Computed values

crystal	space group	system	functional	remark	result
gaseous tris(cyclopentadienyl)scandium (ScCp3)	-	Sc atom (bonded to 15 C), isolated molecule	PBEsol ΔSCF on r²SCAN+rVV10 geometries	its lab check passed, but lacked some of these elements; its calibration, in a metal, may not carry over; less sure for a transition metal in a compound	scandium 2p3/2 ionisation energy referred to the vacuum level and calibrated against one measured line 405.62 eV
non-crystalline In–Ga–Zn oxide with [In]:[Ga]:[Zn] = 2:1:1	-	nearest metal to an H on metal at interstitial H (charge -1)	LAK ΔSCF on r²SCAN geometries	not checked against measurements; a learned potential made the glass; without the cell's charged background, about 0.2 eV higher per unit of positive charge; some sites include a lasting rearrangement of the glass; most sites probably have a lower form	avg. ΔBE(Ga 2p) (7 Ga sites, vs. mean Ga BE of the defect-free film) -0.04 eV; min. ΔBE(Ga 2p) (7 Ga sites, vs. mean Ga BE of the defect-free film) -0.33 eV; shift in Ga 2p core-electron binding energy (ΔCEBE) from the Ga average of the film without defects, maximum of 7 gallium sites 0.27 eV; ΔEB(Ga 2p) averaged over the 3 sites with a first coordination shell of 3 O and 1 H, measured from the mean Ga value in the film without defects -0.06 eV; ΔEB(Ga 2p) averaged over the 4 sites with a first coordination shell of 4 O and 1 H, measured from the mean Ga value in the film without defects -0.03 eV; avg. ΔBE(In 3d) (10 In sites, vs. mean In BE of the defect-free film) -0.19 eV
Al6 cluster adsorbed on the bare WC(0001) surface with W termination	-	lowest flat-lying form	r²SCAN+rVV10	-	shortest Al-Al distance in the cluster 2.62 Å; shortest interatomic distance to W in the surface 2.65 Å; Q_Bader of the cluster 2.47 e; net spin magnetisation of the cluster by Hirshfeld partitioning 0.0 μB; E_adh, frozen free-cluster reference (positive = bound) 16.33 eV
wurtzite CdSe	P6_3mc, No. 186	W substitutional on Cd (WCd)	r²SCAN+rVV10 with HSE06 band edges	unreliable, as a larger cell changes the relaxation energy greatly	mean phonon energy Eph for capture of a hole by the +1 charge state 22 meV
(Gd, Ta) co-doped monoclinic ZrO2 (P21/c) with 6.25% Gd and 6.25% Ta on the cation sites	-	stress-free, one quasi-random Zr28Gd2Ta2O64 cell	HSE06 on r²SCAN+rVV10 geometries	not checked against measurements; 4f levels left out	computed bandgap energy (counting any defect levels) 5.11 eV
a-InGaZnO4 (cooling rate 3 K/ps)	-	O atom (of a hydroxyl; neighbours In at 2.22 Å (which has 6 O), In at 2.25 Å (6 O), Zn at 2.32 Å (5 O); H at 0.976 Å; 0.98 Å from the defect) at interstitial H (charge +1; as a hydroxyl; nearest metals Zn at 2.3 Å, In at 2.7 Å, In at 2.7 Å, In at 2.8 Å and Zn at 3.0 Å), 1 eV broadening, energy scale calibrated to ZnO's measured peak	r²SCAN with half a core hole	not checked against measurements; a learned potential made the glass	O K-edge XANES peak cross-section (only peak) 1.42 Mb
TiSi2	Fddd	Fe migration by the vacancy mechanism, on Ti's site, paired with a vacancy of Ti, axes a < b < c	RPBE on r²SCAN geometries	-	μ(Fe) in the lowest-energy state 0.0 μB
an adlayer of NO on Ni(111)	-	0.85 nm² cell	r²SCAN+rVV10//rev-vdW-DF2	not checked against measurements	average binding energy per adsorbate at 1.2 per nm², with negative meaning bound -2.56 eV; average binding energy per adsorbate at 4.7 per nm², with negative meaning bound -2.58 eV; average binding energy per adsorbate at 7.1 per nm², with negative meaning bound -2.58 eV; average binding energy per adsorbate at 9.4 per nm², with negative meaning bound -2.56 eV; average binding energy per adsorbate at 11.8 per nm², with negative meaning bound -2.38 eV; average binding energy per adsorbate at 13.0 per nm², with negative meaning bound -2.25 eV